Simulation summary

We ran r²SCAN+rVV10 on trigonal K3HBr2 in No. 164 and found that its cell volume per atom is 31.0 Å³ per atom.
We ran PET-OMat on tetragonal W2ReSi2 in No. 127 and found that its thermal pressure coefficient at 300 K from a machine-learning potential is 3.07 MPa/K.
When hexagonal Sr2CaNiSi in No. 187 is calculated with GGA-PBEsol, the mass per unit volume is 3.14 g/cc and the density of states at the Fermi level is 1.09 per eV per atom.
We ran r2SCAN meta-GGA on BaHoNi2O6 in R3 (remark: 4f moments left out) and found that its largest local moment is 0.77 Bohr magnetons, its magnetization is 0.10 T, its modulus of the electron spin polarization P(EF) is 92 % and its energy gain of the FM state over the most stable alternative spin configuration is 47 meV per magnetic atom.
When trigonal YBiI6 in No. 162 is calculated with r2SCAN meta-GGA, the total magnetic moment per atom is 0.00 Bohr magnetons per atom.
We ran HSE06 hybrid DFT on rhombohedral K3Rh(OH)6 in No. 167 and found that its calculated smallest valence-to-conduction band separation at the same k-point is 4.28 eV.
When orthorhombic LiMg2AgIn2 in No. 51 is calculated with r2SCAN meta-GGA, the total magnetic moment per atom is 0.00 Bohr magnetons per atom.
We ran r²SCAN+rVV10 on rhombohedral ScInO2 in No. 166 and found that its heat of formation is -2.75 eV/atom.